formula & symmetry & system & theory & remark & ideal shear strength (first maximum of the true stress) [GPa] & engineering shear strain γ$_m$ corresponding to the stress maximum [%] & relative change in theoretical shear strength compared with the undoped material [%] \\
\hline
Ge & Fd-3m & ordered alloy with In on 1 of 16 Ge sites, neutral Ge15In cell of symmetry F-43m, in shear on (111) along [11-2], other stresses relaxed & r²SCAN & not checked against measurements; earlier instabilities weren't tested & 5.42 & 25.9 & -12.4 \\